Calculations on triclinic CN$_2$Tl$_2$ in P-1 with HSE yield a theoretical band gap of 2.1 eV.